DFT results

We ran r²SCAN on Cu3GaS4 [I-42m] and found that its volume-specific absorption cross-section σ_abs/V of a small sphere in H₂O (400–700 nm) is 8.0 μm²/μm³ and its volume-specific absorption cross-section σ_abs/V of a small sphere in H₂O (700–1350 nm) is 38 μm²/μm³.
When Sr2Ca6P [Fm-3m] is calculated with r²SCAN, the P 3p PDOS per atom integrated over occupied states is 5.0 and the mean energy of the filled phosphorus 3p states measured from the Fermi level is -2.93 eV.
When Hf3Ag4 [I4/mmm] is calculated with r²SCAN, the Hf 5d PDOS per atom integrated over occupied states is 3.1, the mean energy of the filled hafnium 5d states measured from the Fermi level is -1.96 eV, the Ag 4d PDOS per atom integrated over occupied states is 9.7 and the mean energy of the filled silver 4d states measured from the Fermi level is -5.52 eV.
When C8H5BrN4 [P21/c] is calculated with r²SCAN+rVV10, the volume per atom is 11 Å³ per atom.
We ran r²SCAN on CsNpV2O8 [C2/m] and found that its minimum vanadium–oxygen bond distance d_min is 1.61 angstrom, its minimum neptunium–oxygen bond distance d_min is 2.09 angstrom and its minimum cesium–oxygen bond distance d_min is 3.30 angstrom.
When Li4MgRh2Ge [P-4m2] is calculated with r²SCAN, the minimum lithium–rhodium bond distance d_min is 2.52 angstrom, the minimum rhodium–germanium bond distance d_min is 2.52 angstrom, the shortest Li–Li bond length is 2.56 angstrom and the minimum lithium–magnesium bond distance d_min is 2.69 angstrom.
When Sr2CuZnGa2 [Ibam] is calculated with r²SCAN, the minimum copper–gallium bond distance d_min is 2.54 angstrom, the minimum zinc–gallium bond distance d_min is 2.62 angstrom and the minimum strontium–zinc bond distance d_min is 3.21 angstrom.
We ran r²SCAN on half-Heusler ZrNiBi and found that its interband imaginary permittivity ε″ at 0.5 eV is 9.0, its interband imaginary permittivity ε″ at 0.75 eV is 6.9, its interband imaginary permittivity ε″ at 1 eV is 6.8, its interband imaginary permittivity ε″ at 1.25 eV is 7.5, its interband imaginary permittivity ε″ at 1.5 eV is 5.2 and its interband imaginary permittivity ε″ at 2 eV is 11.
We ran r²SCAN on Sr5Mg [C2/m] and found that its bulk modulus B_0 is 13 GPa.
We ran r²SCAN on ErMn6Sn6 [P6/mmm] and found that its rigidity modulus is 49.9 GPa, its E-modulus is 119 GPa, its Poisson coefficient is 0.19, its ρ_calc is 8.06 g/cc, its bulk modulus is 63.9 GPa and its Ranganathan–Ostoja-Starzewski anisotropy index is 0.11.
When Li2EuGeSe4 [I-42m] is calculated with r²SCAN, the rigidity modulus is 21.4 GPa, the E-modulus is 54.0 GPa, the Poisson coefficient is 0.26, the ρ_calc is 4.85 g/cc, the bulk modulus is 37.2 GPa and the Ranganathan–Ostoja-Starzewski anisotropy index is 0.25.
We ran r²SCAN+rVV10 on C15H14N2O2 [P-1] and found that its m_h* at 11° from [11−1] is 4.9 mₑ and its hole effective mass m_h* at 20° from [010] is 13 mₑ.
We ran r²SCAN on Hf2IrGe2 [P4/mbm] and found that its Fermi-level density of states g(E_F) in the presence of SOC is 0.53 per eV per atom.
We ran r²SCAN+rVV10 on Na3PrAc2Te6 [C2/m] (remark: 4f levels left out) and found that its E above hull is 4 meV atom⁻¹, its ρ_calc is 5.60 g/cc and its spin-orbit-corrected formation energy per atom is -1.603 eV/atom.
When VPd5Pt4 [C2/m] is calculated with r²SCAN, the ρ × λ (worst axis) is 19.9 ×10⁻¹⁶ Ω m².
When Y5ScRu6 [Immm] is calculated with r²SCAN, the N_4d(E_F) of Y in states/(eV·Y atom) is 0.39, the N_3d(E_F) of Sc in states/(eV·Sc atom) is 0.36 and the N_4d(E_F) of Ru in states/(eV·Ru atom) is 0.65.